| Crystal | Symmetry | Method | Result |
|---|---|---|---|
| ZnAt2 | I-42d | DFT-PBEsol | atomic volume 38.9 Å³/atom |
| cubic WCaF₆ | Fm3̄m | PBEsol+SOC | electronic DOS in a window of about ±0.2 eV centered on the Fermi energy 1.294 states/eV per atom |